amorphous oxide with a metal composition of In:Ga:Zn = 5:1:6, O atom (bonded to 1 In, 1 Ga and 2 Zn; 2.90 Å from the defect) at interstitial H (charge +1; as a hydroxyl; nearest metals Ga at 2.6 Å, In at 2.7 Å, In at 2.8 Å, In at 2.9 Å and Zn at 3.3 Å) by DFT-r2SCAN (remark: not checked against measurements; a learned potential made the glass; without the cell's charged background, about 0.2 eV higher per unit of positive charge; with the core hole its sign may differ) -> initial-state contribution to the O 1s binding energy shift from the average over O atoms in the defect-free film 0.35 eV, initial-state oxygen 1s core-electron binding energy minus that of the same atom without the defect -0.02 eV
orthorhombic iridium monosilicide (IrSi) (Pnma), MnP-type structure, axes b < a < c, in tension along [100], other stresses relaxed by DFT-r2SCAN -> length of the most stretched Ir–Ir bond at 5.6% tensile strain 2.982 Å, length of the most stretched Ir–Ir bond at 6.2% tensile strain 3.001 Å, length of the most stretched Ir–Ir bond at 7.5% tensile strain 3.040 Å
manganese at the Σ11 [1-10](113) symmetrical tilt grain boundary in body-centered cubic molybdenum, substituting for Mo, 3.04 solute atoms per nm² by DFT-r2SCAN (remark: the functionals differ on the solute's moment) -> local magnetic moment on the Mn solute 2.33 Bohr magnetons
Si-Si bond cleavage in SiH(SiH₃)₂-SiH₃ (a cluster model of silicon) by OH⁻ in aqueous solution, 2 further explicit waters, etchant at 1 mol/L, associative path by ωB97M-V/C-PCM//B3LYP-D4 (remark: this method missed its lab check) -> ΔG_PC relative to isolated reactants (T = 25 °C) -67.9 kJ mol⁻¹
ZB gallium arsenide, B_Ga-Mg_Ga, charge -1, Cs symmetry, local vibrational mode: the 6th highest of 6 by DFT-r2SCAN -> harmonic wavenumber 319 cm-1, harmonic mode frequency ω (defect Mg as ²⁶Mg instead of ²⁴Mg) 310 cm-1
dissociation of adsorbed CH₃NH into adsorbed CH₃ and NH on the (101) surface of θ-CuAl₂, Al/Cu-terminated by optB88-vdW//rev-vdW-DF2 (remark: not checked against measurements) -> ΔE_r (each adsorbed species calculated separately) -0.45 eV
NiCp2 adsorbed on Al-terminated Ni2Al3(10-11) by optB88-vdW//rev-vdW-DF2 (remark: the same calculation in rev-vdW-DF2 missed its lab check on binding energies) -> free energy of adsorption with harmonic vibrational contributions at 200 °C and 10 Pa -0.55 eV, free energy of adsorption with harmonic vibrational contributions at 300 °C and 10 Pa -0.26 eV, free energy of adsorption with harmonic vibrational contributions at 400 °C and 10 Pa 0.02 eV
the gas-phase abstraction Sb(N(CH3)2)3 + O → Sb(CH3NCH2)(N(CH3)2)2 + OH by ωB97M-V//ωB97X-D3(BJ) -> transmission coefficient κ (Eckart tunneling, highest TS, 100 °C) 1, transmission coefficient κ (Eckart tunneling, highest TS, 200 °C) 1, transmission coefficient κ (Eckart tunneling, highest TS, 300 °C) 1, transmission coefficient κ (Eckart tunneling, highest TS, 400 °C) 1